Calculated properties

r²SCAN+U run on BiFeO6Tl2 in #15 finished: magnetic moment = 0.00 μB per atom
r²SCAN run on O4Y2 in #12 finished: Pugh's ratio B/G = 3.06, longitudinal acoustic velocity = 6.42 km/s, S-wave velocity VS = 3.06 km/s, vm = 3.44 km/s, θD = 438 K, κph,min = 1.3 W/(m K)
r²SCAN run on BaIn12Ir6 in #166 finished: mean Bader effective charge QB of Ba = 1.33 e, mean Bader effective charge QB of Ir = -1.25 e, mean Bader effective charge QB of In = 0.52 e
r²SCAN run on AgCa2In in #123 finished: ρλ along the worst axis = 12.7 ×10⁻¹⁶ Ω m²
r²SCAN run on CoCrP2Sr in #119 finished: volume scaling exponent of the magnetic moment = 2.20, bulk modulus B = 66.4 GPa
r²SCAN+rVV10 run on Al2RaSe4 in #97 finished: valence-band separation Ev1 − Ev2 = 0.00 eV
r²SCAN run on Ir9NiV2 in #123 finished: rigidity modulus = 199 GPa, E-modulus = 499 GPa, Poisson's ratio (μ) = 0.25, crystal density = 19.1 g/cm3, bulk modulus B = 335 GPa, universal elastic anisotropy index = 0.37
r²SCAN run on Ba2Ga2Zn in #71 finished: stiffness matrix element C11 = 97.1 GPa, stiffness matrix element C12 = 14.4 GPa, stiffness matrix element C13 = 3.9 GPa, stiffness matrix element C22 = 56.9 GPa, stiffness matrix element C23 = 15.9 GPa, stiffness matrix element C33 = 67.9 GPa